Simulation summary

Q: What does HSE06 on r²SCAN geometries give for a Ga atom (neighbours O at 1.83, 1.85, 1.86 and 1.88 Å; nearest metal Zn at 2.83 Å; 2.54 Å from the defect) at interstitial H (charge 0; as H on metal; nearest metals Zn at 1.8 Å, Ga at 2.5 Å, Ga at 2.6 Å, Ga at 2.8 Å and Zn at 2.9 Å) in am-InGaZnO4 (remark: a learned potential made the glass; the structure isn't a minimum in HSE06; this form is never the stable one in HSE06)?
A: The s-like net spin within the atom's PAW radius is -0.002 electrons, the p component of the local spin magnetization in the PAW sphere is -0.003 electrons and the on-site d spin population (PAW sphere) is 0.000 electrons.

Task: estimate the r2SCAN meta-GGA result for an O atom (neighbours Ga at 1.89 Å (which has 3 O), Ga at 1.91 Å (5 O), Ga at 2.22 Å (5 O), Ga at 2.32 Å (5 O); 3.08 Å from the defect) at an O vacancy holding one H (charge 0; as H on metal; the missing O was bonded to 3 Ga; nearest metals Ga at 1.7 Å, Ga at 1.8 Å, Ga at 2.1 Å, Ga at 3.4 Å and Ga at 3.4 Å) in am-Ga2O3 (remark: a learned potential made the glass; this form is never the stable one in HSE06).
Answer: s-like net spin within the atom's PAW radius 0.004 electrons and p component of the local spin magnetization in the PAW sphere 0.071 electrons

Q: What does LAK on r²SCAN geometries give for a Ga atom (neighbours O at 1.82, 1.84, 1.85 and 1.89 Å; nearest metal Ga at 3.10 Å; 4.08 Å from the defect) at interstitial H (charge 0; as H on metal; nearest metals Zn at 1.7 Å, Zn at 1.9 Å, Ga at 3.1 Å, Zn at 3.4 Å and Ga at 3.6 Å) in amorphous gallium-zinc oxide (1:1 Ga:Zn) (remark: a learned potential made the glass; the structure isn't a minimum in HSE06; this form is never the stable one in HSE06)?
A: The s-like net spin within the atom's PAW radius is -0.001 electrons, the p component of the local spin magnetization in the PAW sphere is 0.000 electrons and the on-site d spin population (PAW sphere) is 0.001 electrons.

Q: What does HSE06 on r²SCAN geometries give for a Ga atom (neighbours O at 1.82, 1.87, 1.94 and 1.97 Å; nearest metal Ga at 2.84 Å; 1.64 Å from the defect) at an O vacancy holding one H (charge 0; as H on metal; the missing O was bonded to 3 Ga; nearest metals Ga at 1.6 Å, Ga at 1.7 Å, Ga at 1.9 Å, Zn at 3.2 Å and Ga at 3.3 Å) in amorphous gallium-zinc oxide (5:1 Ga:Zn) (remark: a learned potential made the glass; this form is never the stable one in HSE06)?
A: The s-like net spin within the atom's PAW radius is 0.035 electrons, the p component of the local spin magnetization in the PAW sphere is 0.037 electrons and the on-site d spin population (PAW sphere) is 0.015 electrons.

Task: estimate the r2SCAN meta-GGA result for an O atom (neighbours Zn at 2.02 Å (which has 4 O), In at 2.09 Å (6 O), In at 2.11 Å (4 O), Zn at 2.15 Å (5 O); 2.71 Å from the defect) at an O vacancy (charge +1; the missing O was bonded to 4 In; nearest metals In at 1.9 Å, In at 2.1 Å, In at 2.5 Å, Zn at 2.9 Å and In at 2.9 Å) in amorphous indium-zinc oxide (1:2 In:Zn) (remark: a learned potential made the glass; it may ionize in a larger cell; this form is never the stable one in HSE06).
Answer: s-like net spin within the atom's PAW radius 0.006 electrons and p component of the local spin magnetization in the PAW sphere 0.050 electrons

Q: What does r2SCAN meta-GGA give for a Zn atom (neighbours O at 1.90, 1.91, 1.96 and 2.03 Å; nearest metal Zn at 2.81 Å; 4.6 Å from the defect) at an O vacancy (charge +1; the missing O was bonded to 2 Ga and 1 Zn; nearest metals Ga at 1.8 Å, Ga at 2.0 Å, Zn at 2.6 Å, Zn at 3.0 Å and Zn at 3.4 Å) in amorphous gallium-zinc oxide (1:5 Ga:Zn) (remark: a learned potential made the glass; this form is never the stable one in HSE06)?
A: The s-like net spin within the atom's PAW radius is 0.004 electrons, the p component of the local spin magnetization in the PAW sphere is 0.006 electrons and the on-site d spin population (PAW sphere) is 0.006 electrons.

Q: What does LAK on r²SCAN geometries give for an In atom (neighbours O at 2.06, 2.11, 2.14, 2.20 and 2.24 Å; nearest metal Zn at 2.94 Å; 4.86 Å from the defect) at an O vacancy (charge +1; the missing O was bonded to 1 In and 2 Ga; nearest metals Ga at 1.5 Å, Ga at 1.8 Å, In at 2.2 Å, Ga at 3.4 Å and In at 3.4 Å) in a-In–Ga–Zn–O with cation ratio In:Ga:Zn = 1:4:1 (remark: a learned potential made the glass; this form is never the stable one in HSE06)?
A: The s-like net spin within the atom's PAW radius is 0.001 electrons, the p component of the local spin magnetization in the PAW sphere is 0.001 electrons and the on-site d spin population (PAW sphere) is 0.001 electrons.

Task: estimate the LAK on r²SCAN geometries result for an In atom (neighbours O at 2.03, 2.05, 2.17, 2.21, 2.31 and 2.47 Å; nearest metal In at 3.07 Å; 4.82 Å from the defect) at an O vacancy (charge +1; the missing O was bonded to 2 In, 1 Ga and 1 Zn; nearest metals Ga at 2.0 Å, Zn at 2.5 Å, In at 2.7 Å, In at 3.1 Å and In at 3.6 Å) in a-In–Ga–Zn–O with cation ratio In:Ga:Zn = 3:2:1 (remark: a learned potential made the glass; it may ionize in a larger cell; this form is never the stable one in HSE06).
Answer: s-like net spin within the atom's PAW radius 0.006 electrons, p component of the local spin magnetization in the PAW sphere 0.002 electrons and on-site d spin population (PAW sphere) 0.000 electrons

Q: What does LAK on r²SCAN geometries give for an In atom (neighbours O at 2.11, 2.11, 2.19, 2.23 and 2.32 Å; nearest metal Zn at 2.95 Å; 2.37 Å from the defect) at an O vacancy (charge +1; the missing O was bonded to 3 In and 1 Zn; nearest metals In at 2.0 Å, Zn at 2.0 Å, In at 2.4 Å, In at 2.8 Å and Zn at 3.7 Å) in amorphous In-Ga-Zn oxide (In:Ga:Zn = 1:1:2) (remark: a learned potential made the glass; this form is never the stable one in HSE06)?
A: The s-like net spin within the atom's PAW radius is 0.009 electrons, the p component of the local spin magnetization in the PAW sphere is 0.009 electrons and the on-site d spin population (PAW sphere) is 0.004 electrons.

Q: What does HSE06 on r²SCAN geometries give for an O atom (neighbours Ga at 1.86 Å (which has 4 O), Zn at 1.89 Å (3 O), Ga at 1.99 Å (5 O); 2.43 Å from the defect) at interstitial H (charge 0; as H on metal; nearest metals Zn at 1.7 Å, Zn at 1.9 Å, Zn at 2.7 Å, In at 2.8 Å and Zn at 2.8 Å) in a-In–Ga–Zn–O with cation ratio In:Ga:Zn = 1:3:2 (remark: a learned potential made the glass; this form is never the stable one in HSE06)?
A: The s-like net spin within the atom's PAW radius is 0.003 electrons and the p component of the local spin magnetization in the PAW sphere is 0.083 electrons.

Task: estimate the r2SCAN meta-GGA result for an H atom (neighbours Zn at 1.68 Å (which has 3 O), Zn at 1.70 Å (3 O); nearest O at 2.22 and 2.37 Å; H at 2.27 Å) at an O vacancy holding two H (charge +1; as two H on metals; the missing O was bonded to 1 In and 3 Zn; nearest metals Zn at 1.8 Å, Zn at 1.9 Å, Zn at 2.1 Å, In at 2.6 Å and Ga at 3.2 Å) in amorphous In-Ga-Zn oxide (In:Ga:Zn = 1:1:4) (remark: a learned potential made the glass; this form is never the stable one in HSE06).
Answer: s-like net spin within the atom's PAW radius 0.140 electrons

Task: estimate the r2SCAN meta-GGA result for a Ga atom (neighbours O at 1.80, 1.82, 1.87 and 1.91 Å; nearest metal Ga at 3.20 Å; 4.25 Å from the defect) at an O vacancy (charge +1; the missing O was bonded to 2 Ga and 1 Zn; nearest metals Zn at 1.9 Å, Ga at 1.9 Å, Ga at 2.5 Å, Ga at 3.1 Å and Ga at 3.2 Å) in amorphous gallium-zinc oxide (2:1 Ga:Zn) (remark: a learned potential made the glass; this form is never the stable one in HSE06).
Answer: s-like net spin within the atom's PAW radius 0.003 electrons, p component of the local spin magnetization in the PAW sphere 0.004 electrons and on-site d spin population (PAW sphere) 0.001 electrons

Task: estimate the LAK on r²SCAN geometries result for a Ga atom (neighbours O at 1.81, 1.83 and 1.90 Å; nearest metal Ga at 2.88 Å; 1.77 Å from the defect) with the most spin in its sphere at an O vacancy (charge +1; the missing O was bonded to 1 In and 2 Ga; nearest metals Ga at 1.8 Å, Ga at 1.9 Å, In at 2.3 Å, In at 3.5 Å and Ga at 3.6 Å) in amorphous indium-gallium oxide (1:1 In:Ga) (remark: a learned potential made the glass; this form is never the stable one in HSE06).
Answer: s-like net spin within the atom's PAW radius 0.056 electrons, p component of the local spin magnetization in the PAW sphere 0.078 electrons and on-site d spin population (PAW sphere) 0.012 electrons

Task: estimate the HSE06 on r²SCAN geometries result for an In atom (neighbours O at 2.11, 2.14, 2.17, 2.23, 2.24 and 2.33 Å; nearest metal Ga at 3.21 Å; 4.48 Å from the defect) at an O vacancy (charge +1; the missing O was bonded to 3 In and 1 Ga; nearest metals In at 1.9 Å, Ga at 2.2 Å, In at 2.7 Å, In at 3.4 Å and In at 3.6 Å) in amorphous In-Ga-Zn oxide (In:Ga:Zn = 2:1:1) (remark: a learned potential made the glass; this form is never the stable one in HSE06).
Answer: s-like net spin within the atom's PAW radius 0.001 electrons, p component of the local spin magnetization in the PAW sphere 0.001 electrons and on-site d spin population (PAW sphere) 0.001 electrons

Q: What does r2SCAN meta-GGA give for an O atom (neighbours Ga at 1.86 Å (which has 4 O), Ga at 1.87 Å (3 O), Zn at 2.10 Å (5 O); 3.18 Å from the defect) at an O vacancy (charge +1; the missing O was bonded to 2 Ga and 1 Zn; nearest metals Ga at 1.7 Å, Zn at 2.6 Å, Zn at 3.1 Å, Ga at 3.2 Å and Zn at 3.5 Å) in amorphous In-Ga-Zn oxide (In:Ga:Zn = 1:3:6) (remark: a learned potential made the glass; this form is never the stable one in HSE06)?
A: The s-like net spin within the atom's PAW radius is 0.008 electrons and the p component of the local spin magnetization in the PAW sphere is 0.043 electrons.

Task: estimate the LAK on r²SCAN geometries result for an H atom (neighbours Ga at 1.58 Å (which has 3 O), In at 2.20 Å (5 O); nearest O at 2.69 and 2.73 Å) at an O vacancy holding one H (charge 0; as H on metal; the missing O was bonded to 2 In and 1 Ga; nearest metals Ga at 1.6 Å, In at 2.2 Å, In at 2.7 Å, Ga at 3.1 Å and Ga at 3.4 Å) in amorphous indium-gallium oxide (1:2 In:Ga) (remark: a learned potential made the glass; this form is never the stable one in HSE06).
Answer: s-like net spin within the atom's PAW radius 0.008 electrons

Task: estimate the r2SCAN meta-GGA result for an In atom (neighbours O at 2.08, 2.13, 2.14, 2.14 and 2.16 Å; nearest metal Ga at 3.12 Å; 4.3 Å from the defect) at an O vacancy (charge +1; the missing O was bonded to 1 In and 2 Ga; nearest metals Ga at 1.6 Å, Ga at 2.0 Å, In at 2.5 Å, Zn at 3.4 Å and Zn at 3.5 Å) in a-In–Ga–Zn–O with cation ratio In:Ga:Zn = 2:1:2 (remark: a learned potential made the glass; the structure isn't a minimum in HSE06; it may ionize in a larger cell; this form is never the stable one in HSE06).
Answer: s-like net spin within the atom's PAW radius 0.003 electrons, p component of the local spin magnetization in the PAW sphere 0.001 electrons and on-site d spin population (PAW sphere) 0.000 electrons

Task: estimate the r2SCAN meta-GGA result for a Zn atom (neighbours O at 1.87, 1.94 and 1.95 Å; nearest metal Ga at 2.74 Å; 2.77 Å from the defect) at interstitial H (charge 0; as a hydroxyl; nearest metals Ga at 2.4 Å, Zn at 2.5 Å, Ga at 2.6 Å, Zn at 2.7 Å and Zn at 2.8 Å) in amorphous gallium-zinc oxide (1:2 Ga:Zn) (remark: a learned potential made the glass; this form is never the stable one in HSE06).
Answer: s-like net spin within the atom's PAW radius 0.016 electrons, p component of the local spin magnetization in the PAW sphere 0.026 electrons and on-site d spin population (PAW sphere) 0.020 electrons

Task: estimate the LAK on r²SCAN geometries result for an In atom (neighbours O at 2.10, 2.13, 2.14, 2.24 and 2.58 Å; nearest metal Ga at 3.12 Å; 3.55 Å from the defect) with the most spin in its sphere at an O vacancy holding one H (charge 0; as H on metal; the missing O was bonded to 3 Ga; nearest metals Ga at 1.7 Å, Ga at 1.8 Å, Ga at 2.2 Å, Ga at 3.4 Å and Ga at 3.5 Å) in amorphous indium-gallium oxide (1:5 In:Ga) (remark: a learned potential made the glass; it may ionize in a larger cell; this form is never the stable one in HSE06).
Answer: s-like net spin within the atom's PAW radius 0.112 electrons, p component of the local spin magnetization in the PAW sphere 0.055 electrons and on-site d spin population (PAW sphere) 0.004 electrons